H4MnO2Cl2 (C2/m) was studied in PBE+U, where its magnetic moment per atom equals 0.56 μ_B/atom.
TiWAg2S4 (P3m1) (pressurized to 1 GPa) was studied in DFT (PBE), where its magnetic moment per atom equals 0.05 μ_B/atom.
Experiment gives unstrained Fe0.625Ni0.375 (alloy) a saturation moment per atom of 1.914 μB (2 K, mean moment, mainly fcc). Within DFT (PBE), Fe5Ni3 (Cmmm) (under biaxial strain of +2.4% in the (100) plane) is found to have a magnetic moment per atom of 1.43 μ_B/atom.
Ba2NdIn (Fm-3m) was studied in r2SCAN meta-GGA, where its magnetic moment per atom equals 1.20 μ_B/atom.